First-principles data

## scandium orthotantalate (P2_1, No. 4), uniaxial strain ∥ [100]: +1%
GW (G0W0 from PBE) results
calculated lowest direct band-gap energy E_dir: 4.604 eV

## Al2V (P6/mmm, No. 191)
DFT (r2SCAN) results
remark: without LO-TO splitting
highest Γ-point phonon frequency: 414 cm⁻¹

## ordered InP0.25Sb0.75 (P3m1, No. 156)
PBE+D3(BJ) results
softest optical mode frequency at q = 0 (negative if unstable): 25.29 cm⁻¹

## ordered In0.4Ga0.2Al0.4P (R3m, No. 160)
PBEsol+D3 results
remark: doubtful: it includes the strain energy of another functional's geometry
formation energy from the elements: -0.36 eV per atom

## ordered Mg0.4Hg0.2Zn0.4Te (Cm, No. 8), R3m chemical order, 0% hetero-pairs
DFT (PBE) results
length of lattice vector a: 7.849 Å
unit cell dimension b: 4.532 Å
c: 18.71 Å
crystal density: 5.131 g/cm^3
mean nearest-neighbour distance: 2.749 Å

## ordered Ba0.5Sr0.5F2 (P4/mmm, No. 123)
DFT (PBEsol) results
length of lattice vector a: 4.211 Å
c: 6.017 Å
crystal density: 4.682 g/cm^3
mean nearest-neighbour distance: 2.554 Å

## SnTiSr2O6 (Fm-3m, No. 225)
DFT (PBE) results
atomic volume: 13.1 Å³ per atom

## Y4LaN5 (R-3m, No. 166), ε_biax = -1% in the (0001) plane
DFT (PBE) results
remark: without LO-TO splitting
highest Γ-point phonon frequency: 541 cm⁻¹